Calculations on CdHgS2 [Pna21] (-1.5% biaxial strain in the (001) plane) with DD-r2SCANH+SOC yield a computed band gap of 1.50 eV.

With r²SCAN, we obtain for aluminium niobate [P2/c] a computed band gap of 3.68 eV.